Computed values

bare α-Al2O3(0001), C atom (in C2F3O2; bonded to 2 O and C) of reacted CF3COOH (split into C2F3O2 (on Al) and H (on O)), coverage 0.73 per nm²; r2SCAN+rVV10 (remark: other products may be lower); length of the shortest carbon–oxygen bond 1.22 Å; C-O bond length (max) 1.28 Å; internuclear distance of the carbon-carbon bond 1.56 Å; vertical distance above the highest heavy atom of the adsorbate-free surface 2.4 Å
bare Cu(111), C atom (bonded to 2 O and C) of intact adsorbed acetic acid, coverage 1.14 per nm²; r2SCAN+rVV10; length of the shortest carbon–oxygen bond 1.23 Å; C-O bond length (max) 1.32 Å; internuclear distance of the carbon-carbon bond 1.49 Å; vertical distance above the highest heavy atom of the adsorbate-free surface 3.1 Å
bare NiAl(110), C atom (bonded to 2 O and C) of intact adsorbed EtCOOH, coverage 1.08 per nm²; r2SCAN+rVV10; length of the shortest carbon–oxygen bond 1.24 Å; C-O bond length (max) 1.30 Å; internuclear distance of the carbon-carbon bond 1.49 Å; vertical distance above the highest heavy atom of the adsorbate-free surface 3.1 Å
bare (0001)-oriented ruthenium surface, C atom (bonded to 2 O and C) of intact adsorbed tBuCOOH, surface concentration Γ = 0.99 nm⁻²; r2SCAN+rVV10; length of the shortest carbon–oxygen bond 1.24 Å; C-O bond length (max) 1.31 Å; internuclear distance of the carbon-carbon bond 1.51 Å; vertical distance above the highest heavy atom of the adsorbate-free surface 3.1 Å
surface of dried amorphous SiO2, with exposed Si atoms under strain and 1.4 free OH per square nanometre, C atom (in CO2; bonded to 2 O, and to O of the surface) of reacted CO2 (inserted into a surface Si-O bond), surface concentration Γ = 0.69 nm⁻²; r2SCAN+rVV10 (remark: one small patch, and a learned potential made the glass; the surface is metastable, as it has a lower form; other products may be lower); length of the shortest carbon–oxygen bond 1.20 Å; C-O bond length (max) 1.34 Å; C–O bond length to the surface 1.35 Å; vertical distance above the highest heavy atom of the adsorbate-free surface 0.1 Å
bare C54-phase TiSi2(001), C atom (bonded to 2 O and C, and to Si of the surface) of intact adsorbed CF3COOH, surface concentration Γ = 0.64 nm⁻²; r2SCAN+rVV10 (remark: the thin slab distorts; the surface is metastable, as it has a lower form); length of the shortest carbon–oxygen bond 1.40 Å; C-O bond length (max) 1.45 Å; internuclear distance of the carbon-carbon bond 1.52 Å; C–Si bond length to the surface 1.99 Å; vertical distance above the highest heavy atom of the adsorbate-free surface 1.7 Å
Si0.5Ge0.5(100) surface with OH bound to the Si atom and H to the Ge atom of each dimer, on alternating sides of the row, C atom (in CO2; bonded to 2 O, and to Ge of the surface) of reacted CO2 (inserted into a surface Ge-Si bond), surface concentration Γ = 0.82 nm⁻²; r2SCAN+rVV10 (remark: one random arrangement of the alloy; other products may be lower); length of the shortest carbon–oxygen bond 1.21 Å; C-O bond length (max) 1.35 Å; C–Ge bond length to the surface 2.00 Å; vertical distance above the highest heavy atom of the adsorbate-free surface -0.2 Å